{"compound": "AgBa2F12Ni3", "space_group": "C2/m", "method": "r²SCAN+U", "electron density of states mass [m_e]": 8.1, "effective density of conduction states at 300 K [per cm³]": 5.7e+20, "distance to the next conduction band of its spin [eV]": 4.01, "distance to the conduction bottom of the other spin [eV]": 3.72, "hole mass [m_e]": 6.6, "hole density of states mass [m_e]": 4.3}
{"compound": "BaSrMgAs2", "space_group": "Cmc21", "method": "r²SCAN+rVV10", "electron density of states mass [m_e]": 0.63, "effective density of conduction states at 300 K [per cm³]": 1.3e+19, "distance to the next conduction band [eV]": 0.52, "hole mass [m_e]": 0.75, "hole density of states mass [m_e]": 0.90, "effective density of valence states at 300 K [per cm³]": 2.1e+19}
{"compound": "Na2CoH5", "space_group": "P4/mmm", "method": "r²SCAN", "electron density of states mass [m_e]": 2.6, "effective density of conduction states at 300 K [per cm³]": 1.1e+20, "distance to the next conduction band [eV]": 3.40, "hole mass [m_e]": 13, "hole density of states mass [m_e]": 46, "effective density of valence states at 300 K [per cm³]": 7.8e+21}
{"compound": "C16H13N3", "space_group": "P-1", "method": "r²SCAN+rVV10", "electron density of states mass [m_e]": 10, "effective density of conduction states at 300 K [per cm³]": 8.5e+20, "distance to the next conduction band [eV]": 0.00, "hole mass [m_e]": 25, "hole density of states mass [m_e]": 17, "effective density of valence states at 300 K [per cm³]": 1.7e+21}
{"compound": "CsUTaS6", "space_group": "P312", "method": "r²SCAN+rVV10", "electron density of states mass [m_e]": 24, "effective density of conduction states at 300 K [per cm³]": 2.9e+21, "distance to the next conduction band [eV]": 0.01, "hole mass [m_e]": 1.7, "hole density of states mass [m_e]": 1.9, "effective density of valence states at 300 K [per cm³]": 6.7e+19}
{"compound": "PrSbO4", "space_group": "P21/c", "method": "r²SCAN", "electron density of states mass [m_e]": 0.48, "effective density of conduction states at 300 K [per cm³]": 8.2e+18, "distance to the next conduction band [eV]": 0.83, "hole mass [m_e]": 4.7, "hole density of states mass [m_e]": 8.6, "effective density of valence states at 300 K [per cm³]": 6.3e+20}
{"compound": "Hg2CrF8", "space_group": "C2/m", "method": "r²SCAN+U+rVV10", "electron density of states mass [m_e]": 7.7, "effective density of conduction states at 300 K [per cm³]": 5.4e+20, "distance to the next conduction band of its spin [eV]": 1.39, "distance to the conduction bottom of the other spin [eV]": 1.17, "hole mass [m_e]": 2.8, "hole density of states mass [m_e]": 5.9}
{"compound": "AgCl6NpRb", "space_group": "P-31c", "method": "r²SCAN+rVV10", "electron density of states mass [m_e]": 8.3, "effective density of conduction states at 300 K [per cm³]": 6e+20, "distance to the next conduction band of its spin [eV]": 0.00, "distance to the conduction bottom of the other spin [eV]": 0.52, "hole mass [m_e]": 9.1, "hole density of states mass [m_e]": 6.8}
{"compound": "K2RhH2F8", "space_group": "P21/c", "method": "r²SCAN", "electron density of states mass [m_e]": 17, "effective density of conduction states at 300 K [per cm³]": 1.8e+21, "distance to the next conduction band of its spin [eV]": 0.00, "distance to the conduction bottom of the other spin [eV]": 1.90, "hole mass [m_e]": 36, "hole density of states mass [m_e]": 11}
{"compound": "AsFrH2O4", "space_group": "Fdd2", "method": "r²SCAN", "electron density of states mass [m_e]": 0.45, "effective density of conduction states at 300 K [per cm³]": 7.5e+18, "distance to the next conduction band [eV]": 2.30, "hole mass [m_e]": 10, "hole density of states mass [m_e]": 8.0, "effective density of valence states at 300 K [per cm³]": 5.6e+20}
{"compound": "F8Na2NpPb", "space_group": "Pmmm", "method": "r²SCAN", "electron density of states mass [m_e]": 11, "effective density of conduction states at 300 K [per cm³]": 8.7e+20, "distance to the next conduction band of its spin [eV]": 0.00, "distance to the conduction bottom of the other spin [eV]": 0.86, "hole mass [m_e]": 24, "hole density of states mass [m_e]": 12}
{"compound": "RbGdTe2O8", "space_group": "C2/c", "method": "r²SCAN", "electron density of states mass [m_e]": 0.52, "effective density of conduction states at 300 K [per cm³]": 9.5e+18, "distance to the next conduction band of its spin [eV]": 1.11, "hole mass [m_e]": 6.8, "hole density of states mass [m_e]": 9.8, "effective density of valence states at 300 K [per cm³]": 7.7e+20}